Simulation summary

crystal & space group & case & theory & remark & electron band mass [m0] & measured \\
\hline
lead aluminum tantalum oxide (Pb$_2$AlTaO$_6$) & No. 123 & - & r²SCAN & doubtful & 0.44 & - \\
barium hafnium sulfide (BaHfS$_3$) & No. 156 & - & r²SCAN & - & 0.91 & - \\
GeSiO4 & P63 & at 9 GPa & r²SCAN & - & 0.52 & - \\
ZrPbO$_2$Se & No. 123 & - & GLLB-SC & - & 0.16 & - \\
Ga6AlP3As4 & R3m & +3% uniaxial strain along [11-20] & AM05 & - & 0.18 & - \\
strontium magnesium tungsten oxide (Sr$_2$MgWO$_6$) & No. 87 & -2.4% biaxial strain in the (001) plane & PBE & doubtful & 1.29 & - \\
CuBaSF & No. 129 & on the lattice of BaCuSeF & r2SCAN+D3(BJ) & - & 0.47 & - \\
rutile SnO$_2$ & - & - & LDA & - & 0.18 & electron mass = 0.3 m_e (density-of-states) \\
ordered W$_{0.25}$Mo$_{0.75}$Te$_2$ & No. 187 & +2% uniaxial strain along [1-100] & r2SCAN+rVV10 & doubtful & 0.58 & - \\
SnMg$_2$SiP$_4$ & No. 5 & - & PBE & - & 0.37 & - \\
niobium bromide (NbBr$_5$) & No. 87 & - & r2SCAN+D3(BJ) & - & 1.04 & - \\
strontium selenide (SrSe) & No. 225 & +3.6% shear strain between [001] and [110] & LDA & doubtful & 0.36 & - \\
tin magnesium oxide (SnMgO$_2$) & - & freestanding sheet & PBE & - & 0.85 & - \\
Al4PAs3 & R3m & on the lattice of Ga4PAs3 & PBEsol & - & 0.31 & - \\
ordered In$_{0.75}$Al$_{0.25}$N & No. 8 & +0.75% biaxial strain in the (001) plane & RPBE & - & 0.06 & - \\
thallium molybdenum oxide (Tl$_2$MoO$_6$) & No. 162 & - & vdW-DF-C09 & - & 0.36 & - \\
rock salt NaH & - & +2.4% uniaxial strain along [001], other dimensions held & PBE+D3(BJ) & - & 0.47 & - \\
ScInN2 & R-3m & - & WC & - & 0.70 & - \\
Sn$_2$Ge$_2$SeTe$_3$ & No. 8 & -1.5% uniaxial strain along [001] & r²SCAN & doubtful & 0.24 & - \\
lanthanum lutetium oxide (LaLuO$_3$) & No. 12 & -1% uniaxial strain along [100] & PBEsol & - & 1.19 & - \\
Mn$_2$PbSeTe$_2$ & No. 44 & on the lattice of PbMg2SeTe2 & r²SCAN & - & 1.21 & - \\
MgZn5O6 & Cm & -0.8% biaxial strain in the (001) plane & LDA & - & 0.18 & - \\
ordered Hf$_{0.5}$Zr$_{0.5}$F$_4$ & No. 3 & - & PBE & doubtful & 4.99 & - \\
CaMg2Bi2 & P-3m1 & +1.5% uniaxial strain along [0001] & PBEsol & - & 0.04 & - \\
ordered Ga$_{0.5}$Al$_{0.5}$P & No. 156 & - & PBE & - & 0.35 & - \\
InAlSc$_2$Y$_2$N$_6$ & No. 10 & -1.5% biaxial strain in the (001) plane & r²SCAN & - & 0.40 & - \\
Ga4Al2P3Sb3 & Pmm2 & - & PBE+D3(BJ) & doubtful: the gap is so narrow that the bands may be inverted & 0.15 & - \\
Li2SnMoO6 & R3 & - & PBEsol & doubtful & 0.92 & - \\
MgPbSeTe & No. 160 & - & PBEsol & - & 0.22 & - \\
ordered Mo$_{0.5}$W$_{0.5}$Te$_2$ & No. 187 & - & PBE & - & 0.46 & - \\
beryllium mercury oxide (Be$_3$HgO$_4$) & No. 38 & - & PBE & - & 0.40 & - \\
cubic perovskite CsCdF3 & Pm-3m & +3% biaxial strain in the (111) plane & PBE & - & 0.41 & - \\